## a free-standing (110) film of 6 cation layers cut from anatase (I41/amd) TiO2, bare
r²SCAN+rVV10 results
remark: not checked against measurements; these methods wrongly put other TiO2 phases below rutile
excess energy over the rutile-type (P42/mnm) bulk crystal: 768.3 meV per cation
bulk energy of the corresponding polymorph with respect to rutile (P42/mnm): -4.3 meV per cation